Simulation summary

| formula | space group | case | theory | conduction-band effective mass [m_0] |
|---|---|---|---|---|
| ordered In0.5Ga0.5N | Pna2_1 | carriers: electrons | HSE06 with spin-orbit coupling where it matters, over all directions | 0.15 |
| ordered In0.75Ga0.25N | Pmn2_1 | carriers: electrons | HSE06 with spin-orbit coupling where it matters, over all directions | 0.11 |
| Hg4InGa7O16 | C2/m | - | HSE06 with spin-orbit coupling where it matters, over all directions | 0.21 |
| ordered Mg0.5Hg0.5Te | I-42d | - | HSE06 with spin-orbit coupling where it matters, over all directions | 0.13 |
| BiGaGe7O18 | P-1 | - | HSE06 with spin-orbit coupling where it matters | 0.34 |
| Mg4HgAl2Te8 | I-4m2 | carriers: electrons | HSE06 with spin-orbit coupling where it matters, over all directions | 0.17 |
| Ga7AlSb8 | F-43m | - | HSE06 with spin-orbit coupling where it matters, over all directions | 0.07 |
| BiMgZnInO6 | R3 | - | HSE06 with spin-orbit coupling where it matters, over all directions | 0.31 |